Computed values

## cubic TiRu(100) contact to t-ZrO₂(001), lattice match 4
r2SCAN+rVV10 with HSE06 band edges results
remark: this method failed a lab check: a barrier's change between two metals on one substrate
Schottky barrier Φn: 1.22 eV
Schottky barrier Φp: 4.47 eV

## Ni(001) on HfO₂(001) (tetragonal zirconia type)
r2SCAN+rVV10 with HSE06 band edges results
Schottky barrier Φn: 1.86 eV
measured: Ni on HfO2: Schottky barrier for electrons = 3.4 eV (ALD film on (100) Si, internal photoemission)

## I41md NbP(103) on Fm-3m CaF2(111)
r2SCAN+rVV10 with HSE06 band edges results
remark: this method failed a lab check: a barrier's change between two metals on one substrate
Schottky barrier Φn: 3.57 eV
Schottky barrier Φp: 5.92 eV

## rhombohedral Ni₃S₂(01-12) contact to B1 CdO(100)
r2SCAN+rVV10 with HSE06 band edges results
remark: this method failed a lab check: a barrier's change between two metals on one substrate
Schottky barrier Φn: -0.990 eV
Schottky barrier Φp: 1.87 eV

## film of Ta on CdS(0001)
r2SCAN with HSE06 band edges results
remark: this method failed a lab check: a barrier's change between two contacts on one III–V crystal; this method failed a lab check: a barrier's change between two nitrides or other such compounds on Si or Ge
Schottky barrier Φn: 0.0201 eV
Schottky barrier Φp: 2.14 eV

## Sb(01-12) contact to single-layer GaSe
r2SCAN+rVV10 with HSE06 band edges results
remark: this method failed a lab check: a barrier's change between two contacts, against spectra
Schottky barrier Φn: 0.752 eV
Schottky barrier Φp: 2.24 eV

## Ca5Ge3 on Ge(001)
r2SCAN with HSE06 band edges results
Schottky barrier Φn: 0.377 eV
Schottky barrier Φp: 0.276 eV

## TiSi₂(001) (Cmcm) contact to scheelite-type SrZnF₄(101)
r2SCAN+rVV10 with HSE06 band edges results
remark: this method failed a lab check: a barrier's change between two metals on one substrate
Schottky barrier Φn: 1.95 eV
Schottky barrier Φp: 5.71 eV

## PtGe2 on InGaAs2(001)
r2SCAN with HSE06 band edges results
remark: this method failed a lab check: a barrier's change between two contacts on one III–V crystal; this method failed a lab check: a barrier's change between two nitrides or other such compounds on Si or Ge
Schottky barrier Φn: -0.0344 eV
Schottky barrier Φp: 0.553 eV

## Fm-3m Au(111) on C2/c CaGa4O7(110)
r2SCAN+rVV10 with HSE06 band edges results
remark: this method failed a lab check: a barrier's change between two metals on one substrate
Schottky barrier Φn: 2.02 eV
Schottky barrier Φp: 2.47 eV

## film of Nb on CdSe(0001)
r2SCAN with HSE06 band edges results
remark: this method failed a lab check: a barrier's change between two contacts on one III–V crystal; this method failed a lab check: a barrier's change between two nitrides or other such compounds on Si or Ge
Schottky barrier Φn: -0.376 eV
Schottky barrier Φp: 1.79 eV

## Fm-3m Au(111) on P63/m Sr3GaN3(0001)
r2SCAN+rVV10 with HSE06 band edges results
remark: this method failed a lab check: a barrier's change between two metals on one substrate
Schottky barrier Φn: 0.0222 eV
Schottky barrier Φp: 1.40 eV

## P63/mcm Ti5Si3(10-10) on R3m GeTe(11-20)
r2SCAN+rVV10 with HSE06 band edges results
remark: this method failed a lab check: a barrier's change between two metals on one substrate
Schottky barrier Φn: 0.682 eV

## K on InAs(001)
r2SCAN with HSE06 band edges results
remark: this method failed a lab check: a barrier's change between two contacts on one III–V crystal; this method failed a lab check: a barrier's change between two nitrides or other such compounds on Si or Ge
Schottky barrier Φn: -0.647 eV
Schottky barrier Φp: 0.896 eV

## bct In(110) contact to chalcopyrite CaGeN₂(110)
r2SCAN+rVV10 with HSE06 band edges results
remark: this method failed a lab check: a barrier's change between two metals on one substrate
Schottky barrier Φn: 2.51 eV
Schottky barrier Φp: 1.50 eV

## film of Os on AlSb(001)
r2SCAN with HSE06 band edges results
remark: this method failed a lab check: a barrier's change between two contacts on one III–V crystal; this method failed a lab check: a barrier's change between two nitrides or other such compounds on Si or Ge
Schottky barrier Φn: 0.821 eV
Schottky barrier Φp: 0.750 eV

## cubic Fe(110) contact to trigonal Si₃N₄(10-10)
r2SCAN+rVV10 with HSE06 band edges results
remark: this method failed a lab check: a barrier's change between two metals on one substrate
Schottky barrier Φn: 3.75 eV
Schottky barrier Φp: 2.40 eV

## rhombohedral Sb(0001) contact to trigonal CaI₂(0001)
r2SCAN+rVV10 with HSE06 band edges results
remark: this method failed a lab check: a barrier's change between two metals on one substrate
Schottky barrier Φn: 1.79 eV
Schottky barrier Φp: 2.48 eV

## V(110) on La2SiO5(100) (X1 oxyorthosilicate structure)
r2SCAN+rVV10 with HSE06 band edges results
Schottky barrier Φn: 1.64 eV

## film of Os on Si(111)
r2SCAN with HSE06 band edges results
Schottky barrier Φn: 0.557 eV
Schottky barrier Φp: 0.562 eV
measured: Os on Si: Schottky barrier for electrons = 0.7 eV (300 K, n-type; average where reported values spread)

## D019 Ti₃Al(0001) contact to antifluorite K₂Te(111)
r2SCAN+rVV10 with HSE06 band edges results
remark: this method failed a lab check: a barrier's change between two metals on one substrate
Schottky barrier Φn: -0.224 eV
Schottky barrier Φp: 3.01 eV

## fcc Cu(100) contact to hexagonal GaN(11-20)
r2SCAN+rVV10 with HSE06 band edges results
remark: this method failed a lab check: a barrier's change between two metals on one substrate
Schottky barrier Φn: 1.15 eV
Schottky barrier Φp: 2.05 eV
measured: Cu on GaN: Schottky barrier for electrons = 1.13 eV (film, 5e+17 carriers per cm³, 298 K, n-type, sputtered Cu, ideality factor 1.2, zero-bias barrier, I-V)

## cubic TiN(100) contact to olivine-type BeAl₂O₄(010)
r2SCAN+rVV10 with HSE06 band edges results
remark: this method failed a lab check: a barrier's change between two metals on one substrate
Schottky barrier Φn: 2.73 eV
Schottky barrier Φp: 5.68 eV

## face-centered cubic Al(111) contact to trigonal SrSb₂O₆(10-11)
r2SCAN+rVV10 with HSE06 band edges results
remark: this method failed a lab check: a barrier's change between two metals on one substrate
Schottky barrier Φn: 0.454 eV
Schottky barrier Φp: 4.40 eV

## orthorhombic Mo₂C(101) contact to rhombohedral BaSiF₆(11-20)
r2SCAN+rVV10 with HSE06 band edges results
remark: this method failed a lab check: a barrier's change between two metals on one substrate
Schottky barrier Φn: 3.64 eV
Schottky barrier Φp: 6.68 eV

## Re on Ge(110)
r2SCAN with HSE06 band edges results
Schottky barrier Φn: 0.388 eV
Schottky barrier Φp: 0.264 eV

## hexagonal Co(0001) contact to trigonal MgO₂H₂(0001)
r2SCAN+rVV10 with HSE06 band edges results
remark: this method failed a lab check: a barrier's change between two metals on one substrate
Schottky barrier Φn: 5.20 eV
Schottky barrier Φp: 1.34 eV

## V(110) on HfO₂(001) (tetragonal zirconia type)
r2SCAN+rVV10 with HSE06 band edges results
Schottky barrier Φn: 1.59 eV

## orthorhombic YGe(010) contact to trigonal MgBr₂(0001)
r2SCAN+rVV10 with HSE06 band edges results
remark: this method failed a lab check: a barrier's change between two metals on one substrate
Schottky barrier Φn: -0.109 eV
Schottky barrier Φp: 5.57 eV

## Ir(111) on wurtzite-structured ZnO(10−10)
r2SCAN+rVV10 with HSE06 band edges results
Schottky barrier Φn: 0.559 eV
measured: Ir on ZnO: Schottky barrier for electrons = 0.54 eV ((000-1) face, low defect density, no plasma clean, ideality factor 1.66, I-V)

## film of CaSi on In₂AsP(001)
r2SCAN with HSE06 band edges results
remark: this method failed a lab check: a barrier's change between two contacts on one III–V crystal; this method failed a lab check: a barrier's change between two nitrides or other such compounds on Si or Ge
Schottky barrier Φn: -0.454 eV
Schottky barrier Φp: 1.21 eV

## TiSi₂(111) (Fddd) contact to trigonal SiO₂(01-11)
r2SCAN+rVV10 with HSE06 band edges results
remark: this method failed a lab check: a barrier's change between two metals on one substrate
Schottky barrier Φn: 3.81 eV
Schottky barrier Φp: 4.06 eV